| compound | space group | case | functional | remark | result |
|---|---|---|---|---|---|
| bare Ru(0001) | - | ordered monolayer of the thiol C6HF5S (R-SH → RS* + ½ H2, R = pentafluorophenyl), 3.97 molecules per nm², 2 per cell | rev-vdW-DF2 | this kind of calculation missed its lab check; such changes were mostly too negative | ΔΦ -0.16 eV |
| h-BN | P6$_{3}$/mmc, No. 194 | Mg$_{\mathrm{B}}$ center, at the measured lattice, charge 0, spin 1/2, about C1 symmetry, nucleus: N with 2 B at 1.39 to 1.41 Å and 1 Mg at 1.93 Å, 2.72 Å from the atom with the most spin | HSE06 hybrid DFT | - | p-orbital spin population in the atom's PAW sphere 0.134 electrons |
| an O vacancy with added 2 H near the interface of SiO2 on the polar faces of GaN | - | 1.4 Å into the amorphous SiO2 from interface 2, the N face, (000-1), of GaN against SiO2 | HSE06 hybrid DFT | one site in one model; shallow levels aren't counted; the passivant doesn't stay bonded at the defect; a nearby site is lower; a lower state of another sort isn't counted; includes a wider rearrangement of the stack | q(E$_{F}$ = E$_{VBM}$), GaN 4 e; stable defect charge state at E$_{F}$ = E$_{C}$ of GaN 0.00 e |
| amorphous In-Ga oxide (In:Ga = 2:1) | - | O atom (bonded to 2 In and 2 Ga; 3.48 Å from the defect) at interstitial H (charge -1; as a hydroxyl; nearest metals In at 2.5 Å, In at 2.6 Å, In at 2.7 Å, Ga at 2.8 Å and Ga at 3.1 Å) | r2SCAN meta-GGA | such values missed their lab check; a learned potential made the glass; metals trap two of the electrons, and in HSE06 such forms are almost never as stable as charge +1; includes a lasting rearrangement of the glass | oxygen-17 quadrupolar coupling C_Q 1.44 MHz; asymmetry η$_{Q}$ of the quadrupole coupling tensor 0.35 |
| gaseous Se(NH2)(OtBu)⁺ | - | doublet, cation of: amido(tert-butoxo)selenium | ωB97X-D3(BJ) | - | Se–N interatomic distance 1.751 Å; Se–O interatomic distance 1.709 Å; bond angle ∠(N–Se–O) 96 degrees |
| germanium interfacial diffusion at the coincidence-lattice interface of Cu(111) against N-terminated WC-type TaN(0001) | - | 4:3 coincidence cell, rotation angle 30°, TaN strained by -0.6% and -0.6% | r2SCAN meta-GGA | this method missed its lab check; an idealized interface | Q ∥ [-101] (incl. any defect formation) 1.23 eV; Q ∥ [1-21] (incl. any defect formation) 1.23 eV; change in diffusion activation energy from bulk to boundary (direction of lowest activation energy) -0.52 eV; Q$_{gb}$ − Q$_{v}$ + E$_{seg}$ (minimum over directions, E$_{seg}$ < 0 for segregation) -0.54 eV |
| wurtzite AlN | P6$_{3}$mc, No. 186 | (Zn$_{\mathrm{Al}}$ + V$_{\mathrm{Al}}$) complex, charge 0, spin 1, about Cs symmetry, nucleus: Al with 4 N at 1.85 to 1.90 Å, 4.66 Å from the atom with the most spin, mean of 2 alike | HSE06 hybrid DFT | the ground state is unsure; may be spin-contaminated; the isotropic part lacks core polarization | ²⁷Al Fermi contact coupling A$_{iso}$ 14.6 MHz; b(²⁷Al) = (A$_{∥}$ − A$_{iso}$)/2 -0.76 MHz |
| zincblende AsGa | - | Ta$_{\mathrm{Ga}}$ center, energetically preferred configuration in each charge state | HSE06 hybrid DFT | - | change in defect formation energy at -1.5% volumetric strain under hydrostatic deformation, charge state 0 54 meV; change in defect formation energy at +1.5% volumetric strain under hydrostatic deformation, charge state 0 -51 meV; change in defect formation energy at -2% biaxial strain in the (001) plane, most favorable orientation, charge state 0 71 meV; change in defect formation energy at +2% biaxial strain in the (001) plane, most favorable orientation, charge state 0 -86 meV; change in defect formation energy at -1% strain under uniaxial stress along [110] for charge state 0, most favorable orientation 18 meV; change in defect formation energy at +1% strain under uniaxial stress along [110] for charge state 0, most favorable orientation -21 meV |
| V_Ga near the interface of SiO$_{2}$ on the polar faces of Al$_{0.25}$Ga$_{0.75}$N | - | IF 1, metal-face (0001) Al$_{0.25}$Ga$_{0.75}$N against SiO$_{2}$, depth 5.8 Å in Al$_{0.25}$Ga$_{0.75}$N, NN: 4 N | r2SCAN meta-GGA | one site in one model; a broken-symmetry spin state; the same calculation in HSE06 missed its lab check | defect effective U parameter centered on charge state 0 0.80 eV |
| clean Rh(111) | - | ordered monolayer of the carboxylic acid C9H18O2 (R-COOH → RCOO* + ½ H2, R = octyl), molecular coverage 4.02 nm⁻², 1 per periodic cell | rev-vdW-DF2 | this kind of calculation missed its lab check; such changes were mostly too negative | ΔΦ -1.42 eV |
| alpha-quartz O$_{2}$Si | P3$_{2}$21, No. 154 | (S$_{\mathrm{O}}$ + O$_{\mathrm{i}}$) complex, energetically preferred configuration in each charge state | HSE06 hybrid DFT | not checked against measurements | ε(0/-2) − E$_{VBM}$ at ΔV/V = -1.5% (hydrostatic) 5.207 eV; ε(0/-2) − E$_{VBM}$ at ΔV/V = +1.5% (hydrostatic) 5.144 eV; ε(0/-2) − E$_{VBM}$ at +2% biaxial (001) strain 5.059 eV; thermodynamic transition level (0/-2) relative to the valence band maximum, uniaxial stress along [100] giving -1% strain, energetically preferred orientation 5.180 eV; thermodynamic transition level (0/-2) relative to the valence band maximum, uniaxial stress along [100] giving +1% strain, energetically preferred orientation 5.127 eV |
| Y$_{2}$Si$_{2}$O$_{7}$ in the amorphous state | - | reaction Y-O + NH3 → Y-NH2 + H-O of one molecule with one Y-O bond, at a representative 2.3 Å Y–O bond, with the attacked Y coordinated by 7 O, and the leaving O by 1 Si and 3 Y at 98°, 105° and 129° to that bond | PBE0-D3(BJ) on r2SCAN+rVV10 geometries | barely checked against measurements; a learned potential made the glass; other bonds change too; probably about 0.2 eV too low, to judge by coupled cluster on molecules; the search is unsure in glasses with a metal; the attacked bond doesn't fully break | reaction barrier measured from the free molecule and the empty glass 2.35 eV; activation energy relative to the molecule's lowest-energy state next to the bond 2.48 eV |